At the DD-r2SCAN level, Be(C)–Mg(C) in diamond (carbon) (ground-state configuration in each charge state) shows a transition level above valence band (0/-1) of 2.45 eV, a pressure coefficient of the transition level's height above the valence band (0/-1) of 2 meV/GPa and a pressure coefficient of the transition level's depth below the conduction band (0/-1) of 4 meV/GPa.
At the DFT (r2SCAN) level, As(Si)–Pt(Si) in elemental silicon (ground-state configuration in each charge state) (remark: the spin is unsure; one charge would lose its carrier to a band) shows a transition level above valence band (0/-1) of 0.82 eV, a pressure coefficient of the transition level's height above the valence band (0/-1) of 0 meV/GPa and a pressure coefficient of the transition level's depth below the conduction band (0/-1) of -17 meV/GPa.
According to HISS, the C(O) defect in ferroelectric orthorhombic hafnium(IV) oxide (O site with Hf coordination number 4 and average bond distance 2.18 Å, supercell moment 0 μB for charge +2, 1 μB for charge +1, metastable atomic arrangement for charge +2) (remark: this method missed its lab check) has a transition level above valence band (+2/+1) of 3.21 eV and a transition level below conduction band (+2/+1) of 3.76 eV.
At the DD-r2SCAN level, the B(N) defect in c-boron nitride (N↑ − N↓ equivalent to 1 μB at q = +1 and 2 μB at q = 0) (remark: the spin is unsure) shows a transition level above valence band (+1/0) of 1.66 eV and a transition level below conduction band (+1/0) of 5.02 eV.
According to DD-r2SCAN, the Ti(Zr) defect in baddeleyite (zirconium(IV) oxide) (N↑ − N↓ equivalent to 2 μB at q = +2 and 1 μB at q = +1) (remark: the same atoms are lower as another defect; the host itself traps this carrier about as well) has a transition level above valence band (+2/+1) of 0.67 eV and a transition level below conduction band (+2/+1) of 5.34 eV.
According to hybrid DFT (HSE06), Cᵢ–Oᵢ in 4H-carborundum (N↑ − N↓ equivalent to 0 μB at q = +2 and 1 μB at q = +1) has a transition level above valence band (+2/+1) of 1.14 eV and a transition level below conduction band (+2/+1) of 2.00 eV.
At the DFT (r2SCAN) level, the Cu(Zn) defect in sphalerite (zinc monosulfide) (N↑ − N↓ equivalent to 1 μB at q = 0 and 0 μB at q = -1) (remark: this method missed its lab check) shows a transition level above valence band (0/-1) of 0.72 eV and a transition level below conduction band (0/-1) of 1.99 eV. As measured, ZnS (zinc blende, F-43m) has a defect level above the valence band of 1.2 eV (for Cu, acceptor).
According to DD-PBE0 on r2SCAN geometries, gallium interstitial in hydrogenated SiCN glass, 21 at.% hydrogen (mean over the most stable site of each cell) (remark: not checked against measurements; the glass is a bond-switching model; the guest binds to a flaw of the glass in some cells) has a transition level above valence band (+3/+1) of 0.69 eV and a transition level above valence band (+1/0) of 3.27 eV.
According to DD-RSH-CAM, the Cd(Sb) defect in orthorhombic diantimony triselenide [Pnma] (Wyckoff 4c, CN = 6 (Se), d_avg = 2.95 Å) (remark: this method missed its lab check) has a transition level above valence band (+1/-1) of 0.33 eV and a transition level below conduction band (+1/-1) of 1.05 eV.
At the hybrid DFT (HSE06) level, Ca on Ti's site in tetragonal BaTiO3 [P4mm] (remark: the perfect host is probably unstable at 0 K; the host's gap is unsure; set by a bond between the host's own atoms, which hardly bind the guest) shows a transition level above valence band (0/-2) of 0.50 eV and a transition level below conduction band (0/-2) of 2.85 eV.
According to DD-r2SCAN, Fe(Ga)–Sn(Ga) in gallium mononitride (overall spin moment 5 μB when the defect charge is +1, 4 μB when it is 0, metastable arrangement when it is 0) has a transition level above valence band (+1/0) of 2.60 eV and a transition level below conduction band (+1/0) of 1.09 eV.
According to G0W0@r2SCAN + r2SCAN relaxation energies, the Pdᵢ defect in cubic MgZn₇Se₈ [F4̄3m] (chemically ordered alloy) (remark: a lower state may be missing; less sure for a partly filled d or f shell; the host's gap may be too narrow; not converged with the cell's size; not checked against measurements) has a transition level above valence band (+1/0) of 0.87 eV.
At the HISS level, the Mn(Al) defect in aluminium nitride (N↑ − N↓ equivalent to 3 μB at q = +1 and 4 μB at q = 0) (remark: this method missed its lab check) shows a transition level above valence band (+1/0) of 1.43 eV and a transition level below conduction band (+1/0) of 5.19 eV.
According to dielectric-dependent range-separated hybrid r2SCAN, Al on Sn's site in free-standing monolayer SnSe (puckered) (remark: such values missed their lab check) has a transition level above valence band (+1/0) of 1.27 eV, a transition level below conduction band (+1/0) of 0.92 eV and a transition level relative to the vacuum level (+1/0) of -3.81 eV.
At the HISS level, Y on Zr's site next to interstitial H in HfZrO4 [Pc] (net spin 1 μB at charge -1 and 0 μB at charge -2, in a metastable form at charge -1) (remark: one charge is never the lowest (negative U); this method missed its lab check) shows a transition level above valence band (-1/-2) of 2.97 eV and a transition level below conduction band (-1/-2) of 3.52 eV.
At the hybrid DFT (HSE06) level, the Tiᵢ defect in alpha-aluminum(III) oxide (remark: a lower state may be missing; less sure for a partly filled d or f shell; a charge may not be stable; the host's gap may be too narrow; this method missed its lab check) shows a transition level above valence band (-2/-4) of 7.94 eV and a transition level below conduction band (-2/-4) of 0.18 eV.
At the DD-RSH-CAM level, the Cd(Al) defect in YAG (yttrium aluminium garnet) (Wyckoff 16a site, 6-fold coordinated by O, mean neighbour distance 1.92 Å) (remark: a lower state may be missing; a charge may not be stable; the host's gap may be too wide; this method missed its lab check) shows a transition level above valence band (+1/0) of 1.74 eV, a transition level below conduction band (+1/0) of 6.34 eV, a transition level above valence band (0/-1) of 1.87 eV and a transition level below conduction band (0/-1) of 6.21 eV.
According to hybrid DFT (HSE06), Ag on Y's site in rhombohedral YOF [R-3m] (remark: less sure for a partly filled d or f shell; a charge may not be stable; a lower state may be missing; the carriers may be the host's own; the host's gap may be too narrow) has a transition level above valence band (-2/-4) of 6.42 eV and a transition level below conduction band (-2/-4) of 0.22 eV.
According to r2SCAN+rVV10, Ru interstitial inside the layer of free-standing monolayer 2H-MoS₂ (remark: the same atoms are lower as another defect; such values missed their lab check) has a transition level above valence band (+1/0) of 0.26 eV, a transition level below conduction band (+1/0) of 1.51 eV, a transition level relative to the vacuum level (+1/0) of -5.90 eV, a transition level above valence band (0/-1) of 2.35 eV, a transition level below conduction band (0/-1) of -0.58 eV and a transition level relative to the vacuum level (0/-1) of -3.81 eV.
According to HSEsol, Sc on Ge's site in rutile GeO2 [P42/mnm] (in its lowest form at each charge) (remark: not checked against measurements) has a transition level above valence band (0/-1) of 0.16 eV, a pressure coefficient of the transition level's height above the valence band (0/-1) of -3 meV/GPa and a pressure coefficient of the transition level's depth below the conduction band (0/-1) of 55 meV/GPa.
At the hybrid DFT (HSE06) level, a vanadium-for-Mg substitution in normal spinel magnesium aluminium oxide (remark: less sure for a partly filled d or f shell; the host's gap may be too narrow; this method missed its lab check) shows a transition level above valence band (+3/+2) of 1.43 eV, a transition level below conduction band (+3/+2) of 5.75 eV, a transition level above valence band (+2/+1) of 2.13 eV, a transition level below conduction band (+2/+1) of 5.05 eV, a transition level above valence band (+1/0) of 5.08 eV and a transition level below conduction band (+1/0) of 2.10 eV.
According to r2SCAN with HSE06 band edges, a potassium-on-titanium substitution in tetragonal PbTiO3 [P4mm] (remark: the host's gap is unsure; the carriers probably lie mostly on the host's atoms) has a transition level above valence band (-1/-3) of 0.48 eV and a transition level below conduction band (-1/-3) of 2.58 eV.
According to DFT (r2SCAN), Sn on Ga's site next to a vacancy of Ga in InGaZnO4 [P2/m] (with its cations ordered, net spin 1 μB at charge +1 and 2 μB at charge 0, in a metastable form at charge +1) (remark: may be a broken-symmetry spin state; one charge is never the lowest (negative U); the spin is unsure; one charge would lose its carrier to a band; this method missed its lab check) has a transition level above valence band (+1/0) of -0.14 eV and a transition level below conduction band (+1/0) of 1.94 eV.
According to DFT (r2SCAN), C(O)–Ge(Ga) in β-gallium sesquioxide (ground-state configuration in each charge state) (remark: not checked against measurements) has a transition level above valence band (+1/0) of 1.98 eV, a pressure coefficient of the transition level's height above the valence band (+1/0) of -3 meV/GPa and a pressure coefficient of the transition level's depth below the conduction band (+1/0) of 48 meV/GPa.
At the r2SCAN with HSE06 band edges level, interstitial Mn in ScAl7N8 [Cm] (an ordered alloy) (remark: a lower state may be missing; less sure for a partly filled d or f shell; an unsure finite-size correction; the host's gap may be too narrow) shows a transition level above valence band (+4/+3) of 0.76 eV, a transition level below conduction band (+4/+3) of 4.59 eV, a transition level above valence band (+3/+2) of 1.47 eV and a transition level below conduction band (+3/+2) of 3.87 eV.
At the hybrid DFT (HSE06) level, the Siᵢ defect in cubic GaAl₃P₄ [P4̄3m] (chemically ordered alloy) (remark: a lower state may be missing; the guest may have taken a host atom's site; this method missed its lab check) shows a transition level above valence band (+4/+2) of 0.64 eV and a transition level below conduction band (+4/+2) of 1.66 eV.
According to G0W0@r2SCAN + r2SCAN relaxation energies, the Se(O) defect in tetragonal hafnium(IV) silicate [I4₁/amd] (remark: an unsure finite-size correction; the host's gap may be too narrow; not converged with the cell's size; not checked against measurements) has a transition level above valence band (+4/+1) of 2.12 eV.
According to DD-RSH-CAM, Sr on Al's site in In3AlAs4 [P-43m] (an ordered alloy) (remark: spin-orbit coupling matters here, and is left out; this method missed its lab check) has a transition level above valence band (0/-1) of 0.37 eV and a transition level below conduction band (0/-1) of 0.79 eV.
At the DFT (r2SCAN) level, Hf(Si)–Oᵢ in alpha-quartz silicon(IV) oxide [P3₂21] (ground-state configuration in each charge state) (remark: not checked against measurements) shows a transition level above valence band (-1/-2) of 3.54 eV.
At the DD-r2SCAN level, Zn(In)–Fᵢ in bixbyite diindium trioxide (ground-state configuration in each charge state) (remark: the pair may not be bound; not checked against measurements) shows a transition level above valence band (-1/-2) of 2.27 eV, a pressure coefficient of the transition level's height above the valence band (-1/-2) of 0 meV/GPa and a pressure coefficient of the transition level's depth below the conduction band (-1/-2) of 36 meV/GPa.
At the DFT (r2SCAN) level, Ga on As's site next to a vacancy of As in zinc-blende GaAs [F-43m] (in its lowest form at each charge) shows a transition level above valence band (0/-1) of 0.32 eV, a pressure coefficient of the transition level's height above the valence band (0/-1) of 13 meV/GPa and a pressure coefficient of the transition level's depth below the conduction band (0/-1) of 98 meV/GPa.
At the hybrid DFT (HSE06) level, C on Si's site next to Ti on Si's site in β-Si3N4 [P63/m] (net spin 0 μB at charge -2 and 1 μB at charge -3, in a metastable form at charge -3) (remark: the spin is unsure) shows a transition level above valence band (-2/-3) of 5.01 eV and a transition level below conduction band (-2/-3) of 0.76 eV.